DFT results

At the r²SCAN+rVV10//rev-vdW-DF2 level, SiHCl* → SiCl* + H* on the Si-terminated C54-TiSi₂(111) surface (remark: the same calculation in rev-vdW-DF2 missed its lab check) shows a forward activation barrier from the adsorbed reactant of 0.65 eV.
At the optB88-vdW//rev-vdW-DF2 level, the elementary step CHNH* → CH* + NH* on CoSi₂(110) with mixed Co/Si termination (remark: the same calculation in rev-vdW-DF2 missed its lab check) shows a forward activation barrier from the adsorbed reactant of 1.03 eV.
At the rev-vdW-DF2 level, the reaction CH3C(C)NCHCHN* → CH3CC* + NCHCHN* on Al/Ni-terminated NiAl(110) (remark: this method missed its lab check) shows a forward activation barrier from the adsorbed reactant of 1.06 eV.
According to optB88-vdW//rev-vdW-DF2, CH₃CH(ads) → CH₃(ads) + CH(ads) on Ru(101̄5) (remark: the same calculation in rev-vdW-DF2 missed its lab check) has a forward activation barrier from the adsorbed reactant of 0.96 eV.
At the optB88-vdW//rev-vdW-DF2 level, the reaction Mo((CH3)3CN)(NH2)* → Mo((CH3)3CN)* + NH2* on Mo/N-terminated β-Mo2N(001) (remark: the same calculation in rev-vdW-DF2 missed its lab check; the program warned about an electronic state) shows a forward activation barrier from the adsorbed reactant of 1.33 eV.
According to rev-vdW-DF2, the formation of tmm* and H* from CH₃C(CH₂)CH₂* on the (111) surface of copper (tmm: trimethylenemethane) (remark: this method missed its lab check) has a forward activation barrier from the adsorbed reactant of 1.05 eV.
At the rev-vdW-DF2 level, the decomposition of surface-bound SiHCH3 to surface-bound SiCH3 and hydrogen adatom on Co(0001) (remark: this method missed its lab check) shows a forward activation barrier from the adsorbed reactant of 0.00 eV.
At the rev-vdW-DF2 level, the reaction AlH(Cp)* → Al(Cp)* + H* on Al-terminated γ-TiAl(110) (remark: this method missed its lab check) shows a forward activation barrier from the adsorbed reactant of 0.50 eV.
At the rev-vdW-DF2 level, the reaction cyclo[CH(O)CHCHCHCH]* → (Cp)* + O* on Mo(321) (remark: this method missed its lab check) shows a forward activation barrier from the adsorbed reactant of 0.25 eV.
According to optB88-vdW//rev-vdW-DF2, SiI₂N(CH₃)₂(ads) → SiIN(CH₃)₂(ads) + I(ads) on Si-terminated TaSi₂(101̄2) (remark: the same calculation in rev-vdW-DF2 missed its lab check) has a forward activation barrier from the adsorbed reactant of 0.33 eV.
According to optB88-vdW//rev-vdW-DF2, the reaction Al(CH3CH(CH2)CH3)3* → Al(CH3CH(CH2)CH3)2* + CH3CH(CH2)CH3* on Al-terminated Al3Ta(110) (remark: the same calculation in rev-vdW-DF2 missed its lab check) has a forward activation barrier from the adsorbed reactant of 0.03 eV and a transition-state level on the energy profile, with the gas-phase reactant as zero of -1.25 eV.
At the optB88-vdW//rev-vdW-DF2 level, the bond-breaking step that turns adsorbed CH₃C(CH₃)NH into adsorbed CH₃C(CH₃)N plus hydrogen adatom on Co/Si-terminated CoSi(100) (remark: the same calculation in rev-vdW-DF2 missed its lab check) shows a forward activation barrier from the adsorbed reactant of 1.10 eV and a transition-state level on the energy profile, with the gas-phase reactant as zero of -0.61 eV.